hexagonal Gd-Ni-In compound GdNiIn (P-62m)
functional: DFT-r2SCAN
net moment: 2.5 μB per atom